Task: estimate the DFT-r2SCAN result for Mg3Co2Ga7 [C2/c].
Answer: resistivity times mean free path along worst axis 39.2 ×10⁻¹⁶ Ω m²

Q: What does DFT-r2SCAN give for Ti6CuZn5 [Cmmm, #65]?
A: The resistivity times mean free path along worst axis is 72.5 ×10⁻¹⁶ Ω m².

Q: What does DFT-r2SCAN give for Ba2Ni5Sn4 [C2/m, #12]?
A: The resistivity times mean free path along worst axis is 44.2 ×10⁻¹⁶ Ω m².

Task: estimate the r2SCAN+rVV10 result for Na2ZrSnSe4 [P2/m, #10].
Answer: resistivity times mean free path along worst axis 854 ×10⁻¹⁶ Ω m²

Task: estimate the DFT-r2SCAN result for AcPdPt2Ga2 [P-3m1].
Answer: resistivity times mean free path along worst axis 37.9 ×10⁻¹⁶ Ω m²

Q: What does DFT-r2SCAN give for ZrNbB2 [Amm2]?
A: The resistivity times mean free path along worst axis is 24.1 ×10⁻¹⁶ Ω m².

Task: estimate the DFT-r2SCAN result for Sc2Mg3Ag2 [C2/m].
Answer: resistivity times mean free path along worst axis 16.1 ×10⁻¹⁶ Ω m²

Q: What does DFT-r2SCAN give for ScNi6Ge6 [P6/mmm, #191]?
A: The resistivity times mean free path along worst axis is 36.4 ×10⁻¹⁶ Ω m².

Q: What does DFT-r2SCAN give for Ti5RhIr6 [Immm, #71]?
A: The resistivity times mean free path along worst axis is 43.5 ×10⁻¹⁶ Ω m².

Task: estimate the DFT-r2SCAN result for Y2Ru5Ga9 [I4/mmm].
Answer: resistivity times mean free path along worst axis 46.0 ×10⁻¹⁶ Ω m²

Task: estimate the DFT-r2SCAN result for Ba2Au6SiBi [R-3m, #166].
Answer: resistivity times mean free path along worst axis 49.8 ×10⁻¹⁶ Ω m²

Q: What does DFT-r2SCAN give for LaPdPtGa [P-3m1, #164]?
A: The resistivity times mean free path along worst axis is 21.5 ×10⁻¹⁶ Ω m².

Q: What does DFT-r2SCAN give for Fe2Ni9Rh [P4/mmm]?
A: The resistivity times mean free path along worst axis is 10.1 ×10⁻¹⁶ Ω m² and the spin polarisation of current is 65 %.

Q: What does DFT-r2SCAN give for Ti3Rh2Pd2 [C2/m, #12]?
A: The resistivity times mean free path along worst axis is 20.2 ×10⁻¹⁶ Ω m².

Q: What does DFT-r2SCAN give for Y2RuIr3Ga4 [P-4m2, #115]?
A: The resistivity times mean free path along worst axis is 28.5 ×10⁻¹⁶ Ω m².

Q: What does DFT-r2SCAN give for Hf2ZrIrAu2Al3 [Amm2, #38]?
A: The resistivity times mean free path along worst axis is 53.1 ×10⁻¹⁶ Ω m².